First-principles data

| formula | space group | theory | remark | result | lab value |
|---|---|---|---|---|---|
| orthorhombic Mn₄FeB₅ | Pnma | r2SCAN | - | largest atomic moment 2.23 μB; magnetisation 1.44 T; size of the spin polarisation at Fermi level 13 %; lead of parallel spins over the best other order 75 meV per magnetic atom | - |
| orthorhombic dicalcium ferrite (Ca₂Fe₂O₅) | Cmc2₁ | r2SCAN+U | - | largest atomic moment 3.88 μB; magnetisation 0.00 T; lead of parallel spins over the best other order -64 meV per magnetic atom | Ca2Fe2O5 (Pnma): ordered moment = 4.5 μB (for Fe, 4.2 K) |
| triclinic Ag₁₅GaSn₇TcSe₈S₁₆ | P1 | r2SCAN+rVV10 | - | largest atomic moment 3.04 μB; magnetisation 0.00 T; lead of parallel spins over the best other order -4 meV per magnetic atom | - |
| tetragonal Mo₁₆Ru₁₉Ir₁₈Zn₂₇ | P4̄m2 | r2SCAN | the magnetic order is undecided | largest atomic moment 0.35 μB; magnetisation 0.01 T; size of the spin polarisation at Fermi level 1 %; lead of parallel spins over the best other order 0.0 meV per magnetic atom | - |
| orthorhombic Mn₂FeOs₅ | Amm2 | r2SCAN | - | largest atomic moment 2.91 μB; magnetisation 0.14 T; size of the spin polarisation at Fermi level 17 % | - |
| rhombohedral W₂Re₅Fe₆ | R3̄m | r2SCAN | - | largest atomic moment 2.28 μB; magnetisation 0.00 T; size of the spin polarisation at Fermi level 0.00 %; lead of parallel spins over the best other order -22 meV per magnetic atom | - |
| tetragonal HgTi₂OTe₂ | P4/mmm | r2SCAN | - | largest atomic moment 0.48 μB; magnetisation 0.00 T; size of the spin polarisation at Fermi level 0.00 %; lead of parallel spins over the best other order -24 meV per magnetic atom | - |
| Fe8AuB8 | Immm | r2SCAN | - | largest atomic moment 2.09 μB; magnetisation 1.26 T; size of the spin polarisation at Fermi level 34 %; lead of parallel spins over the best other order 9 meV per magnetic atom | - |